Within HSE06, the neutral V_Pd defect (13-fold site) in ZnPd2Zr3 (space group P4mm) (pure-element reservoirs, 24-atom supercell) (remark: doubtful: it includes the strain energy of another functional's geometry) is found to have a defect formation energy of 2.26 eV.
Within r²SCAN, Ba4LiB3N6 (space group Im-3m) is found to have a direction-averaged hole mass m_h (harmonic mean) of 0.889 m_e.
Within PET-OMat-S (machine-learned potential), a neutral Bi vacancy in Bi2AsTe (space group R-3m) (32-atom cell, from the pure elements) is found to have a defect formation energy of 0.02 eV.
Within MS-PBEl, the neutral V_Se defect (site 5 of 6) in a sheet of SnTiSSe3 (36-site supercell) is found to have a DOS near E_F (about ±0.4 eV) of 0.182 states/eV per atom.
Au2Pd2Mo (space group P-3m1) was studied in LDA, where its DOS near E_F (about ±0.4 eV) equals 0.735 states/eV per atom.
Within GGA-PBEsol, the AgPd4(10-11) surface (space group R-3m) (slab thickness = 4.8 Å) is found to have a surface energy γ of 1.80 J m-2.
the Pd4PtMg(010) surface (space group Cmmm) (slab thickness = 17.4 Å) was studied in HSE06, where its calculated band gap equals 0.00 eV.
Al2AgTi (space group P4mm) was studied in LDA (remark: doubtful: it includes the strain energy of another functional's geometry), where its enthalpy of formation equals -0.14 eV per atom.
helvine (Mn4Be3Si3O12S) was studied in r²SCAN (remark: not the ground state), where its net spin moment equals 0.87 μB/atom.
The neutral Se_i defect in Ga3In4Te6Se (space group P-1) (28-site supercell) was studied in r²SCAN, where its maximum change in position of a host atom equals 0.771 Å.
The neutral V_Ti defect (site 2 of 2) in AlGaTi4N2 (space group P-6m2) (32-site supercell) was studied in r²SCAN, where its DOS near E_F (about ±0.4 eV) equals 0.387 states/eV per atom.
A film with its surfaces parallel to the (010) planes of PtSr2I (around 9 Å in thickness, indices relative to the ordered structure's axes, outermost I exchanged for Br) was studied in GGA-PBEsol, where its average nearest-neighbor distance equals 2.980 Å, its vertical distance between the top and bottom atoms equals 6.772 Å and its nearest-neighbour distance from a substitution site to the rest of the slab equals 3.171 Å.